When MgZnO₂ (Pmc21) with 6.25% of the Mg sites occupied by Ta (1.3×10²¹ cm⁻³) (ordered alloy, periodic array of neutral dopants, at the undoped r2SCAN lattice, lowest competing form, site symmetry 1) is calculated with r²SCAN (remark: not checked against measurements), the energy difference from the preferred form (site symmetry 1) is 0.05 eV, the mean radius R1 of the first coordination shell of Ta is 2.005 Å, the shortest distance from Ta to an atom in its first coordination shell is 1.894 Å, the longest Ta nearest-neighbor bond length is 2.137 Å, the Ta displacement from the substitutional site is 0.30 Å and the total moment μ_tot per dopant is 1 Bohr magnetons.